We ran PBEsol on r²SCAN geometries on Pt in solid solution in TiSi (space group Pnma) (rich limits set by the pure elements or spontaneous vacancies, ignoring other compounds) (remark: not checked against measurements) and found that its equilibrium activation energy of diffusion as an interstitial, from its most stable site (Ti-rich) is 5.75 eV and its equilibrium activation energy of diffusion as an interstitial, from its most stable site (Si-rich) is 4.53 eV.